First-principles data

reaction CO* → C* + O* on Al-terminated RuAl(100) precovered with 11.2 CO per nm², A = 1.07 nm² by harmonic transition-state theory on rev-vdW-DF2 (remark: this method missed its lab check on clean surfaces' barriers; the surface itself rearranges) => log10(k<sub>1</sub>/s⁻¹), forward step, T = 200 °C -12.2, log10(k<sub>1</sub>/s⁻¹), forward step, T = 300 °C -8.6, log10(k<sub>1</sub>/s⁻¹), forward step, T = 400 °C -6.0, log10 of the reactive uptake coefficient at 300 °C, excluding site blocking by the layer -21.4
Ga vacancy with added H near the interface of Al<sub>2</sub>O<sub>3</sub> on As-terminated In<sub>0.5</sub>Ga<sub>0.5</sub>As(001), 5.4 Å below the upper Al<sub>2</sub>O<sub>3</sub>/As-terminated In<sub>0.5</sub>Ga<sub>0.5</sub>As(001) interface (interface 1), in the In<sub>0.5</sub>Ga<sub>0.5</sub>As by r²SCAN (remark: one site in one model; one charge is only metastable; includes a wider rearrangement of the stack; the same calculation in HSE06 missed its lab check) => (+2/+1) charge transition level above the VBM of In<sub>0.5</sub>Ga<sub>0.5</sub>As -0.08 eV, (+2/0) charge transition level above the VBM of In<sub>0.5</sub>Ga<sub>0.5</sub>As -0.06 eV, (+1/0) charge transition level above the VBM of In<sub>0.5</sub>Ga<sub>0.5</sub>As -0.04 eV, (0/-1) charge transition level above the VBM of In<sub>0.5</sub>Ga<sub>0.5</sub>As -0.03 eV
initially bare α-Al2O3(0001), after replacing 2.9 O per nm² by S, reaction O(surface) + 1/2 S2(g) → S(surface) + 1/2 O2(g), 1.37 nm² cell by r2SCAN+rVV10 (remark: not checked against measurements; a rebuilt layer, which a real surface needn't reach) => mean ΔE<sub>rxn</sub> from zero up to this coverage 2.39 eV
the reaction Co(CH2CHCH)* → Co* + CH2CHCH* on Co/Si-terminated CoSi2(110) by harmonic transition-state theory on rev-vdW-DF2 (remark: this method missed its lab check on barriers; the barrier may be far too high, as the top wasn't joined to the reactant; no saddle, as the path falls straight to the products) => log10(k<sub>1</sub>/s⁻¹), forward step, T = 200 °C 8.1, log10(k<sub>1</sub>/s⁻¹), forward step, T = 300 °C 9.0, log10(k<sub>1</sub>/s⁻¹), forward step, T = 400 °C 9.6, 300 °C reverse rate constant per site at unit coverages, log10(k/s⁻¹) 2.7
a-InGaO (In:Ga = 1:1), Ga atom (bonded to 4 O at 1.82 to 1.87 Å), pristine, quenched model 7 by r²SCAN (remark: such values missed their lab check; a learned potential made the glass) => ⁷¹Ga quadrupolar coupling constant C_Q 12.0 MHz, asymmetry η<sub>Q</sub> of the quadrupole coupling tensor 0.08
an adlayer of NH on Al/Cu-terminated η2-CuAl(001) (axes b < c < a), 1.23 nm² cell by optB88-vdW//rev-vdW-DF2 (remark: not checked against measurements; the surface itself rearranges; may be far too high, as forms that rebuild the surface were set aside) => average formation energy per adsorbed species at 10.6 per square nanometre, relative to NH<sub>3</sub> and H<sub>2</sub> in the gas phase -0.77 eV
Re [P6<sub>3</sub>/mmc], [10-10] tensile deformation with full transverse and shear relaxation by PBEsol (remark: in r2SCAN the structure is unstable, or nearly so, even before it's strained) => tensile stress (true) at 1% extension 4.83 GPa, tensile stress (true) at 2.5% extension 11.4 GPa, tensile stress (true) at 5% extension 20.7 GPa, tensile stress (true) at 7.5% extension 27.8 GPa, tensile stress (true) at 10% extension 33.3 GPa, tensile stress (true) at 12.5% extension 38.2 GPa
transfer of a (CH<sub>3</sub>)<sub>3</sub>CN ligand from adsorbed Mo((CH<sub>3</sub>)<sub>3</sub>CN)2(N(CH<sub>3</sub>)<sub>2</sub>)2 to the Mo(321) surface, giving Mo((CH<sub>3</sub>)<sub>3</sub>CN)(N(CH<sub>3</sub>)<sub>2</sub>)2* + (CH<sub>3</sub>)<sub>3</sub>CN*, with 7.8 H atoms per nm² already adsorbed, A = 1.67 nm² by RPBE//rev-vdW-DF2 => transition-state energy relative to the gas-phase reactant 0.24 eV
adsorbate-free monoclinic HfO<sub>2</sub>(001) surface, ordered monolayer of the alcohol C10H5F17O (R-OH → RO* + H*, R = 1H,1H,2H,2H-perfluorodecyl, H* on a surface anion), molecules packed at 3.79 per nm², 1 to a cell by rev-vdW-DF2 (remark: this kind of calculation missed its lab check; such changes were mostly too negative; the surface may rebuild to a lower form) => work function shift ΔΦ on coating (vacuum-level step, excluding band bending) 0.51 eV
bixbyite In<sub>2</sub>O<sub>3</sub> [Ia-3], O–Si complex (O<sub>i</sub>–Si<sub>In</sub>), charge -1, C1 symmetry, atom: the defect's O, with 1 Si, 3 In and 6 O as neighbours by r²SCAN (remark: further local modes may be missing) => largest principal self-force constant with all other atoms frozen 41.8 eV/Å², on-site force constant along the intermediate principal axis (all other atoms fixed) 14.5 eV/Å², lowest eigenvalue of the single-atom Hessian (all other atoms frozen) 8.18 eV/Å²
gaseous SeH(NiPr2), name: (diisopropylamido)hydridoselenium by ωB97M-V//ωB97X-D3(BJ) => proportion of Se 4p character in the extra electron's orbital at the fragmented anion geometry 96 %, spatial extent (rms radius) of the excess-electron orbital in the fragmented anion 1.7 Å
cubic Y<sub>2</sub>O<sub>3</sub>, N–Ge complex (NO–GeY), charge +1, spin 1/2, on the Y site with 6 O at a mean 2.28 Å, about C1 symmetry, nucleus: O with 4 Y at 2.25 to 2.32 Å, 3.12 Å from the atom with the most spin by HSE06 => a<sub>iso</sub>(¹⁷O) -1.74 MHz, ¹⁷O anisotropic hfi parameter (A∥ − a)/2 -1.70 MHz, ¹⁷O quadrupolar coupling constant C<sub>Q</sub> -0.92 MHz, asymmetry of the EFG tensor 0.61, Voronoi spin population of the atom 0.009 electrons, p-orbital spin population in the atom's PAW sphere 0.007 electrons
amorphous multicomponent oxide with In, Ga and Zn cations in a mole ratio of 4:1:1, In atom (neighbours O at 2.04, 2.09, 2.12, 2.16 and 2.37 Å; nearest metal In at 2.98 Å; 2.83 Å from the defect) at an O vacancy holding one H (charge 0; as H on metal; the missing O was bonded to 3 In; nearest metals In at 1.9 Å, In at 2.3 Å, In at 2.8 Å, In at 3.1 Å and Ga at 3.1 Å) by HSE06 on r2SCAN geometries (remark: not checked against measurements; a learned potential made the glass; the structure isn't a minimum in HSE06; this method's Ga and In couplings were 30 to 70% too small in two measured radicals; the isotropic part lacks core polarization; this form is never the stable one in HSE06) => a<sub>iso</sub>(¹¹⁵In) 110 MHz, ¹¹⁵In A-tensor principal value (smallest by absolute value) 105 MHz, principal hyperfine parameter A<sub>ii</sub> of ¹¹⁵In (second largest in magnitude) 106 MHz, ¹¹⁵In A-tensor principal value (largest by absolute value) 118 MHz
2H-WSe<sub>2</sub> (space group P63/mmc) doped with 2.0×10²¹ cm⁻³ vanadium occupying 12.5% of the tungsten sites, neutral impurities arranged periodically in the bulk layered host, at the pure host's r2SCAN+rVV10 lattice constants by r2SCAN+rVV10 (remark: not checked against measurements; rough, as the carriers share unlike valleys) => average linear lattice strain if the cell were allowed to relax -0.194 %, lattice strain Δc/c₀ at zero stress -1.024 %, lattice strain perpendicular to the c axis upon cell relaxation 0.221 %, lattice strain Δa/a<sub>0</sub> normalised by the number of dopant atoms per unit volume -0.96 Å³, calculated shift in band-gap energy when only the dopants' lattice strain is included -0.051 eV
α-quartz GeO<sub>2</sub> [P3<sub>1</sub>21], H–H complex (H<sub>i</sub>–H<sub>i</sub>), q = +1, S = 1/2, approximately C1 symmetry by DD-PBE0 on HSE06 geometries (remark: this charge is never the stable one) => total net spin on germanium atoms 0.51 electrons, total net spin on hydrogen atoms 0.02 electrons, total net spin on oxygen atoms 0.47 electrons
non-bridging O bonded to one Si near the a-SiO<sub>2</sub>/1L MoS<sub>2</sub> interface, 2.4 Å into the amorphous SiO2 from interface 2, total charge 0, reaction: O-H → bare O + H on a nearby anion by r2SCAN+rVV10 (remark: one path at one site in one model; only H's modes are counted; not checked against measurements) => ZPE(TS) − ZPE(initial state), H isotope -0.098 eV, ΔZPE of the forward barrier for D -0.069 eV, zero-point vibrational energy correction to the reverse activation barrier, ordinary hydrogen (¹H) -0.114 eV, zero-point contribution to the barrier of the back reaction with deuterium -0.080 eV, reaction ZPE change, products minus reactants, with ¹H 0.016 eV, difference in zero-point energy between products and reactants, with deuterium 0.011 eV
vanadium- and nitrogen-doped tetragonal ZrO<sub>2</sub> (space group P42/nmc) with V on 6.25% of the cation sites and N on 3.12% of the anion sites, stress-free, Zr<sub>30</sub>V<sub>2</sub>O<sub>62</sub>N<sub>2</sub> SQS supercell, one configuration by HSE06 on r2SCAN+rVV10 geometries (remark: not checked against measurements) => calculated VBM–CBM gap (counting any defect levels) 4.07 eV
Ge–Ge scission by F⁻ in aqueous media (germanium modeled as the GeH<sub>2</sub>(GeH<sub>3</sub>)–GeH<sub>3</sub> cluster), 1 M etchant, +6 explicit H2O, direct reaction, no adduct formed by ωB97M-V/C-PCM//B3LYP-D4 (remark: this method missed its lab check; no saddle was found, so a constrained structure stands in for it; in ωB97M-V/SMD it lies below a neighboring minimum, so is no barrier from that side) => TS1 Gibbs energy minus the sum of the isolated reactant Gibbs energies (Ge-F formation, Ge-Ge scission, T = 25 °C) 133.7 kJ/mol
clean Ir(111) surface, C atom (in CH3; bonded to 3 H, and to 2 Ir of the surface; one of 2 alike) of reacted SiMe3(NHSiMe3) (split into C4H13NSi2 (on Ir) and 2 × CH3 (on Ir)), θ = 0.98 nm⁻² by r2SCAN ΔSCF on r2SCAN+rVV10 geometries (remark: not checked against measurements; other products may be lower) => core-level C 1s binding-energy shift (relative to C bonded to 3 H and Si in gaseous SiMe3(NHSiMe3), after adding the adsorbate-free surface's work function) 0.43 eV
outward migration of oxygen at the Ru(10-15) stepped surface, O adlayer at 14.8 at./nm² (15 at./cell), only the most weakly held atom starting below the surface, from its energetically preferred site within a depth of 2.15 Å to its preferred surface site by rev-vdW-DF2 + harmonic transition-state theory (remark: not checked against measurements; the highest saddle may be that of a move along the surface) => rate constant at 200 °C expressed as log₁₀(k/s⁻¹) 5.7, rate constant at 300 °C expressed as log₁₀(k/s⁻¹) 7.0, rate constant at 400 °C expressed as log₁₀(k/s⁻¹) 7.9
(101)-oriented alpha-cristobalite SiO<sub>2</sub> with 4.9 Q3 Si-OH surface sites per nm², band of the Hf-O stretch of OH bonded to Hf (one mode per cell) at the reacting site before the step Hf-O-H* + Ti(OMe)4 → Hf-O-Ti(OMe)3* + MeOH (earlier: HfCl4 binds at O-H and loses Cl as HCl, then H2O replaces the grafted group's Cl with OH, releasing HCl (three times)), simulation cell of 1.6 nm² by r2SCAN+rVV10 (remark: such values missed their lab check in r2SCAN+rVV10; less sure, as it couples to atoms that were held) => harmonic frequency 702 cm-1, harmonic wavenumber after deuteration (H → D) 678 cm-1
amorphous In-Ga-Zn oxide (In:Ga:Zn = 1:4:1), O atom (bonded to 1 In and 2 Ga; to 1 In, 2 Ga and 1 Zn without the defect; 3.97 Å from the defect) at interstitial H (charge -1; as H on metal; nearest metals Zn at 1.6 Å, Ga at 1.8 Å, Ga at 2.4 Å, Ga at 2.8 Å and Ga at 2.9 Å) by LAK on r2SCAN geometries (remark: such values missed their lab check; a learned potential made the glass; usually not the lowest form at this charge; includes a lasting rearrangement of the glass) => ¹⁷O quadrupolar coupling constant C_Q 4.63 MHz
wurtzite GaN [P6<sub>3</sub>mc], Mn–In complex (MnGa–InGa), charge -1, spin 5/2, about Cs symmetry, nucleus: Ga with 4 N at 1.91 to 1.96 Å, 3.23 Å from the atom with the most spin, mean of 2 alike by r2SCAN on HSE06 geometries (remark: the isotropic part lacks core polarization; in a test radical the isotropic part was over 25% off the all-electron value) => Fermi contact term for ⁶⁹Ga 10.9 MHz, Ga-69 dipolar hyperfine constant A<sub>dip</sub> (A∥ = A<sub>iso</sub> + 2A_dip) 0.62 MHz
amorphous In-Ga-Zn oxide (In:Ga:Zn = 2:1:3), O atom (bonded to 4 In; 2.99 Å from the defect) at interstitial H (charge +1; as a hydroxyl; nearest metals Zn at 2.5 Å, Zn at 2.5 Å, Zn at 2.6 Å, In at 2.7 Å and In at 3.2 Å) by r²SCAN (remark: not checked against measurements; a learned potential made the glass; includes a lasting rearrangement of the glass; without the cell's charged background, about 0.2 eV higher per unit of positive charge; with the core hole its sign may differ) => O 1s binding energy shift without final-state effects, relative to the O average in the defect-free film 0.26 eV, initial-state ΔBE(O 1s) vs. the same atom without the defect 0.10 eV
GaAlAs<sub>2</sub> in the P-4m2 structure with 3.12% substitution of As by C (6.8×10²⁰ cm⁻³), ordered alloy phase, periodic dopants in the neutral charge state, undoped r2SCAN lattice vectors, spin-orbit effects omitted by TASK on r2SCAN geometries (remark: not checked against measurements) => VBM energy of the doped crystal relative to the pristine VBM, after alignment at the host cores 0.052 eV, unfolded spectral weight of the valence band maximum 98 %, proportion of the VBM wavefunction residing on C 1.8 %, ΔE<sub>C</sub> on doping (host-core aligned) 0.012 eV, remaining spectral weight at the bottom of the conduction band 98 %, projection of the CBM state onto C 1.5 %
Ge<sub>4</sub>SeS<sub>3</sub> [P-1], substitutional As impurity at the S site (AsS), alloy with ordered site occupancy, 2i crystallographic site with 3 adjacent germanium atoms, 2.44 Å away on average by DD-RSH-CAM (remark: this charge state isn't settled) => shortest As–Se separation, defect charge +2 2.46 Å, distance of the As atom from the lattice site, charge +2 0.76 Å
β-Si<sub>3</sub>N<sub>4</sub>(0001) surface with 6.0 NH<sub>2</sub>/nm² and 6.0 NH/nm², reaction N-H* + N-Ti(NMe2)3* → (N)2Ti(NMe2)2* + HNMe2 (later ligand exchange; following N-H* + Ti(NMe2)4 → N-Ti(NMe2)3* + HNMe2; the grafted Ti is bonded to one NH of the surface), simulation cell of area 1.50 nm² by transition-state theory on RPBE//r2SCAN+rVV10 (remark: r2SCAN+rVV10 missed its lab check on barriers; may be largely strain) => log₁₀(k/s⁻¹) for barrier crossing at 100 °C -6.5, log₁₀(k/s⁻¹) for barrier crossing at 200 °C -2.4, log₁₀(k/s⁻¹) for barrier crossing at 300 °C 0.2, log₁₀(k/s⁻¹) for barrier crossing at 400 °C 2.1
amorphous multicomponent oxide with In, Ga and Zn cations in a mole ratio of 3:1:1, In atom (bonded to 5 O and 1 H; to 5 O without the defect; 2.03 Å from the defect) at interstitial H (charge -1; as H on metal; nearest metals In at 1.8 Å, In at 2.0 Å, Ga at 3.2 Å, Zn at 3.3 Å and Ga at 3.5 Å) by r²SCAN (remark: not checked against measurements; a learned potential made the glass; usually not the lowest form at this charge; without the cell's charged background, about 0.2 eV higher per unit of positive charge; with the core hole its sign may differ) => In 1s binding energy shift without final-state effects, relative to the In average in the defect-free film -0.49 eV, initial-state ΔBE(In 1s) vs. the same atom without the defect -0.11 eV
reaction MoH2Cp2* → MoHCp2* + H* on Si-terminated tetragonal MoSi2(112) precovered with 6.1 Cl per nm², A = 1.65 nm² by r2SCAN+rVV10//rev-vdW-DF2 (remark: the same calculation in rev-vdW-DF2 missed its lab check on clean surfaces' barriers; the surface itself rearranges; the layer rearranges into a higher form than its reference, and a lower one may exist; the search may have missed a lower arrangement of the layer; may include a further rebuilding of the surface; getting through the layer probably has a higher barrier) => transition-state energy relative to the gas-phase reactant -0.61 eV
a-HfO<sub>2</sub> on a-InGa<sub>3</sub>Zn<sub>2</sub>O<sub>8</sub>, O atom (bonded to 2 Ga at 1.89 to 1.96 Å, 1 In at 2.14 Å and 1 Zn at 2.22 Å; 3.6 Å from the defect's centre; 2.6 Å into the amorphous InGa3Zn2O8 from the interface) at an O vacancy with 2 N in place of 2 O beside it (charge +6; 0.5 Å into the amorphous InGa3Zn2O8 from the interface) in a stack by r2SCAN ΔSCF on HSE06 geometries (remark: atoms' shifts narrowly missed their lab check; one small model of the interface; includes a wider rearrangement of the stack; an unsure alignment; atoms move off their sites; the defect has rebonded away from its first site) => defect-induced shift in the O 1s binding energy of the same atom 1.74 eV
SiMe3Cl adsorbed on fluorinated wurtzite ZnO(0001), with 5.6 bridging F per nm², molecularly adsorbed at 0.92 per nm² by RPBE-D3//r2SCAN+rVV10 (remark: not checked against measurements; the slab has an unscreened polarization field; at best metastable, as a reacted form is lower in r2SCAN+rVV10; a bond of the surface opens) => adsorption energy, negative when adsorption is favourable -0.85 eV
monoclinic (P21/c) HfO2 with S on 1.56% of the anion sites, stress-free, Hf32O63S cell by HSE06 on r2SCAN+rVV10 geometries (remark: not checked against measurements) => calculated VBM–CBM gap (counting any defect levels) 4.82 eV